Calculated properties

TaWSe4 (P2/m), (10-2) surface | r²SCAN+D4 (remark: perhaps lowered by a distortion) | specific surface energy 0.22 J/m²